We ran r2SCAN on a LaY17Ir6O36(001) slab (P1) (remark: may be polar) and found that its surface energy is 1.29 J/m².

We ran PBEsol on a Sr3Au4Al4(110) slab (I-43m) and found that its surface energy is 0.92 J/m².

When the (10-10) surface of Ba3ZrRu2O9 (P63/mmc) is calculated with r2SCAN, the surface energy is 1.20 J/m².

We ran r2SCAN on a SrBiO3(01-12) slab (R3) and found that its surface energy is 0.56 J/m².

We ran r2SCAN on an ordered Zn2Zr0.125Ti0.875O4(22-1) slab (C2/m) (remark: may be polar) and found that its surface energy is 1.44 J/m².

When a CaPt4Ga2(211) slab (P42/mnm) is calculated with PBEsol, the surface energy is 1.44 J/m².

When the (100) surface of PbPo (Fm-3m) is calculated with r²SCAN+rVV10, the surface energy is 0.33 J/m².

We ran r2SCAN on a Ti3Se3S(10-11) slab (P63/m) and found that its surface energy is 0.78 J/m².

When a HfZr2C2(010) slab (C2/m) is calculated with r2SCAN, the surface energy is 2.39 J/m².

We ran r2SCAN on the (10-12) surface of YNbN2 (P63/mmc) and found that its surface energy is 1.93 J/m².

When a ThSc3P4(010) slab (Cmmm) is calculated with r²SCAN+rVV10, the surface energy is 1.03 J/m².

When a PdAuIn2(11-20) slab (P-3m1) is calculated with RPBE, the surface energy is 0.55 J/m².

When the (10-11) surface of C40 TaSi2 (P6222) is calculated with r2SCAN, the surface energy is 1.99 J/m².

When a C4H4N2S2(100) slab (P21/c) is calculated with r²SCAN+rVV10, the surface energy is 0.20 J/m².

When a Ba2CuF6(311) slab (Cmce) is calculated with r²SCAN+U+rVV10, the surface energy is 0.61 J/m².

We ran r2SCAN on the (011) surface of InVO4 (Cmcm) and found that its surface energy is 0.72 J/m².

When a NiGeO3(010) slab (C2/c) is calculated with r²SCAN+U+rVV10, the surface energy is 1.30 J/m².

When a Pr2MgIr2(101) slab (Immm) is calculated with r2SCAN, the surface energy is 1.20 J/m².

When the (111) surface of Ru16AgSi15 (Fm-3m) is calculated with r2SCAN, the surface energy is 2.10 J/m².

We ran r²SCAN+rVV10 on an ordered PtSe0.5S0.5(110) slab (P-4m2) and found that its surface energy is 1.18 J/m².

We ran r2SCAN on a PmAg2Cd(110) slab (Fm-3m) and found that its surface energy is 0.94 J/m².

When the (112) surface of Mg3Ni2Ga9 (Immm) (no spin) is calculated with r²SCAN+rVV10 (remark: perhaps lowered by a distortion), the surface energy is 1.07 J/m².

We ran r2SCAN on a MoRhSi(111) slab (Pnma) and found that its surface energy is 2.59 J/m².

When the (201) surface of HfZr5N5 (C2/m) is calculated with PBEsol, the surface energy is 2.11 J/m².

We ran r2SCAN on a LaMoO4(010) slab (P21/c) and found that its surface energy is 0.74 J/m².

We ran r2SCAN on a γ-TiCu(101) slab and found that its surface energy is 2.30 J/m².

We ran RPBE on a ZnPbBiAs(01-12) slab (R3m) (remark: perhaps lowered by a distortion) and found that its surface energy is 0.10 J/m².

When a Cr7Se8(11-1) slab (C2/m) is calculated with r2SCAN, the surface energy is 0.52 J/m².

When a V6IrSi(110) slab (Pm-3) is calculated with r2SCAN, the surface energy is 3.08 J/m².

We ran r2SCAN on a monoclinic Cu2SiS3(13-3) slab (remark: may be polar) and found that its surface energy is 0.50 J/m².

We ran r2SCAN on a Pb8PdSn7Te16(20-1) slab (Cm) and found that its surface energy is 0.21 J/m².

When a Sr4Nb5O15(20-1) slab (C2/m) is calculated with r2SCAN, the surface energy is 1.32 J/m².